Relaxed structures from a DFT study of these cases:
- the sublimation Ga2(C9H14N2)2(Me)2(s) → Ga2(C9H14N2)2(Me)2(g) (C9H14N2 has SMILES CC(C)(C)[N-]Cc1ccc[n-]1); molecular crystal, hypothetical packing copied from the Al analogue
- the sublimation 1/2 Ga2(C9H14N2)2(Me)2(s) → GaC10H17N2(g) (C9H14N2 has SMILES CC(C)(C)[N-]Cc1ccc[n-]1); molecular crystal, hypothetical packing copied from the Al analogue
- solid Ga2(C9H14N2)2(Me)2 (C9H14N2 has SMILES CC(C)(C)[N-]Cc1ccc[n-]1); molecular crystal, hypothetical packing copied from the Al analogue
- gaseous Ga2(C9H14N2)2(Me)2 (C9H14N2 has SMILES CC(C)(C)[N-]Cc1ccc[n-]1); hypothetical packing copied from the Al analogue
- gaseous GaC10H17N2, the monomer of Ga2(C9H14N2)2(Me)2 (C9H14N2 has SMILES CC(C)(C)[N-]Cc1ccc[n-]1); hypothetical packing copied from the Al analogue

They can include metastable forms, forms that only their symmetry keeps from distorting, and reference structures, such as a clean host or a free molecule. Many lattices were held, and may come from another functional.

The crystal (GaC10H17N2), relaxed in rev-vdW-DF2 with the lattice free:
{"group": "C2/c", "cell": {"a": 10.789, "b": 15.078, "c": 25.983, "beta": 95.53}, "sites": [["C", "8f", 0.0126, 0.386, 0.8543], ["C", "8f", 0.0301, 0.2131, 0.9936], ["C", "8f", 0.0381, 0.0344, 0.1605], ["C", "8f", 0.0565, 0.0229, 0.824], ["C", "8f", 0.0601, 0.0097, 0.1107], ["C", "8f", 0.0645, 0.4601, 0.65], ["C", "8f", 0.0885, 0.0801, 0.865], ["C", "8f", 0.0893, 0.2793, 0.1417], ["C", "8f", 0.1021, 0.4915, 0.8086], ["C", "8f", 0.1186, 0.4058, 0.8277], ["C", "8f", 0.1495, 0.0431, 0.0741], ["C", "8f", 0.1593, 0.2054, 0.7397], ["C", "8f", 0.1615, 0.1957, 0.2734], ["C", "8f", 0.1722, 0.4525, 0.0102], ["C", "8f", 0.1811, 0.4061, 0.4588], ["C", "8f", 0.1842, 0.4493, 0.2802], ["C", "8f", 0.2169, 0.0876, 0.4522], ["C", "8f", 0.221, 0.2857, 0.2873], ["C", "8f", 0.2469, 0.0324, 0.5015], ["C", "8f", 0.2469, 0.2107, 0.6538], ["Ga", "8f", 0.0166, 0.0866, 0.9764], ["Ga", "8f", 0.0389, 0.3548, 0.198], ["H", "8f", 0.0042, 0.3243, 0.6257], ["H", "8f", 0.0215, 0.2283, 0.0344], ["H", "8f", 0.0339, 0.2181, 0.1367], ["H", "8f", 0.0431, 0.249, 0.5305], ["H", "8f", 0.0747, 0.319, 0.1061], ["H", "8f", 0.0776, 0.1841, 0.2934], ["H", "8f", 0.0872, 0.0855, 0.1839], ["H", "8f", 0.0875, 0.4749, 0.0268], ["H", "8f", 0.0951, 0.0229, 0.7868], ["H", "8f", 0.0996, 0.2637, 0.7304], ["H", "8f", 0.1009, 0.3779, 0.4764], ["H", "8f", 0.1052, 0.1462, 0.727], ["H", "8f", 0.1211, 0.2375, 0.9836], ["H", "8f", 0.1366, 0.1901, 0.2315], ["H", "8f", 0.1425, 0.1161, 0.0707], ["H", "8f", 0.1437, 0.4139, 0.9749], ["H", "8f", 0.1441, 0.4397, 0.4229], ["H", "8f", 0.155, 0.4718, 0.636], ["H", "8f", 0.1566, 0.1335, 0.869], ["H", "8f", 0.1621, 0.147, 0.46], ["H", "8f", 0.1669, 0.0499, 0.4205], ["H", "8f", 0.1686, 0.2832, 0.3666], ["H", "8f", 0.1796, 0.2027, 0.7821], ["H", "8f", 0.1851, 0.2665, 0.6418], ["H", "8f", 0.1882, 0.2607, 0.1479], ["H", "8f", 0.1949, 0.3892, 0.5613], ["H", "8f", 0.1976, 0.3627, 0.8231], ["H", "8f", 0.1983, 0.149, 0.6413], ["H", "8f", 0.203, 0.4803, 0.2432], ["H", "8f", 0.2227, 0.4082, 0.0389], ["H", "8f", 0.2249, 0.057, 0.697], ["H", "8f", 0.2283, 0.1424, 0.2851], ["H", "8f", 0.2406, 0.3505, 0.4487], ["H", "8f", 0.2457, 0.0308, 0.0907], ["N", "8f", 0.0093, 0.4759, 0.178], ["N", "8f", 0.0169, 0.0601, 0.9046], ["N", "8f", 0.1271, 0.0002, 0.0215], ["N", "8f", 0.1284, 0.3584, 0.2706]]}

A free molecule (20 C, 2 Ga, 34 H and 4 N atoms), relaxed in rev-vdW-DF2:
60
pbc="F F F"
H -2.283 -1.216 -4.818
H 2.527 0.976 -4.75
H 0.144 -2.253 -4.126
H 0.069 2.043 -4.236
H -3.379 -0.244 -2.518
H 3.503 0.122 -2.352
H 1.384 -0.843 2.797
H -0.373 -1.174 2.824
H 0.769 -2.347 3.508
H -0.305 -4.057 0.396
H -1.314 -3.11 1.516
H -0.062 -4.206 2.146
H 2.898 -2.109 1.176
H 2.269 -3.524 0.295
H 2.384 -3.562 2.066
H -1.523 0.98 2.677
H 0.23 1.315 2.777
H -0.943 2.519 3.343
H 0.289 4.072 0.207
H 1.239 3.183 1.423
H -0.041 4.308 1.933
H -2.952 2.161 0.92
H -2.276 3.532 0.002
H -2.481 3.658 1.761
H 1.622 -1.744 -1.543
H 0.618 -3.097 -1.013
H -1.539 1.662 -1.709
H -0.562 3.042 -1.197
H -3.649 0.001 1.349
H -2.638 -0.974 2.443
H -3.406 -1.731 1.021
H 3.575 0.071 1.531
H 2.511 1.098 2.522
H 3.352 1.784 1.105
C -1.845 -1.241 -3.823
C 2.039 1.05 -3.781
C -0.582 -1.789 -3.462
C 0.76 1.614 -3.513
C -2.421 -0.739 -2.666
C 2.555 0.607 -2.573
C -0.442 -1.597 -2.098
C 0.55 1.49 -2.15
N -1.565 -0.966 -1.609
N 1.646 0.886 -1.574
C 0.621 -1.626 2.69
C -0.298 -3.494 1.34
C 2.152 -2.918 1.204
C -0.755 1.758 2.57
C 0.234 3.557 1.177
C -2.207 2.971 0.945
C 0.63 -2.002 -1.133
C -0.569 1.942 -1.262
C 0.73 -2.348 1.344
C -0.795 2.412 1.185
C -2.916 -0.818 1.392
C 2.843 0.891 1.496
N 0.439 -1.37 0.227
N -0.448 1.379 0.136
Ga -1.389 -0.446 0.207
Ga 1.378 0.458 0.255

A free molecule (10 C, 1 Ga, 17 H and 2 N atoms), relaxed in rev-vdW-DF2:
30
pbc="F F F"
H 2.979 4.021 1.92
H 1.265 2.414 3.301
H 2.891 3.189 -0.673
H -1.004 0.743 1.841
H 0.316 -0.4 2.153
H 0.155 0.485 -3.648
H 1.58 -0.531 -3.316
H 1.757 1.246 -3.402
H -1.661 -0.959 -2.083
H -0.291 -2.093 -1.859
H -1.961 -2.645 -1.595
H -0.613 -2.36 1.888
H 0.338 -2.878 0.47
H -1.339 -3.456 0.695
H -2.967 -0.125 -0.06
H -2.594 -0.754 1.568
H -3.296 -1.835 0.347
C 2.381 3.21 1.513
C 1.484 2.368 2.237
C 2.354 2.806 0.19
C 0.944 1.48 1.325
N 1.475 1.748 0.073
N -0.263 -0.248 0.109
Ga 0.751 0.558 -1.182
C -0.051 0.356 1.43
C 1.096 0.428 -3.085
C -1.278 -1.792 -1.471
C -0.668 -2.591 0.814
C -2.594 -1 0.496
C -1.186 -1.387 0.003

A free molecule (10 C, 1 Ga, 17 H and 2 N atoms), relaxed in rev-vdW-DF2:
30
pbc="F F F"
H -1.658 3.32 -3.867
H 0.908 2.637 -3.249
H -3.254 1.974 -2.117
H 1.674 1.395 -0.425
H 1.584 0.032 -1.556
H -3.039 -0.361 2.075
H -3.131 -1.729 0.939
H -3.98 -0.202 0.562
H -0.354 -0.985 2.62
H -0.445 -2.362 1.476
H 0.833 -2.307 2.713
H 2.692 -1.492 -0.431
H 1.313 -2.621 -0.344
H 2.561 -2.618 0.935
H 1.535 0.709 2.42
H 2.823 0.481 1.207
H 2.693 -0.644 2.573
C -1.339 2.644 -3.078
C 0.004 2.286 -2.755
C -2.171 1.971 -2.201
C -0.061 1.407 -1.69
N -1.39 1.214 -1.351
N 0.318 -0.143 0.147
Ga -1.502 0.022 0.093
C 0.974 0.669 -0.884
C -3.078 -0.635 1.012
C 0.242 -1.692 2.019
C 1.98 -1.979 0.252
C 2.109 -0.044 1.858
C 1.159 -0.946 1.046
